Bi17ScIn6O36 (P1), (110) surface | r2SCAN | specific surface energy: 0.37 J/m²
C27 Ru1 Si26 (111) surface (F-43m) | r2SCAN (remark: may be polar) | specific surface energy: 3.57 J/m²